DFT results

Within HSE, Zn3O2Se (Cmc21) is found to have a net magnetization of 0.00 μB per atom.

Ta3GaB4 (Pmmn) was studied in r²SCAN, where its net magnetization equals 0.00 μB per atom.

rhombohedral TlGaO2 (R32) was studied in r²SCAN, where its net magnetization equals 0.00 μB per atom.

Within r²SCAN, orthorhombic ZrNb2O6F2 (Cmm2) is found to have a net magnetization of 0.00 μB per atom.

orthorhombic Al(HF2)F2 (Cccm) was studied in r²SCAN, where its net magnetization equals 0.00 μB per atom.

Within r²SCAN+rVV10, rhombohedral Hg3Ge (R-3m) is found to have a net magnetization of 0.00 μB per atom.

tetragonal Sr2ZnTeO6 (I4/m) was studied in HSE, where its net magnetization equals 0.00 μB per atom.

trigonal Li2AgBr2Cl (P-3m1) was studied in r²SCAN, where its net magnetization equals 0.00 μB per atom.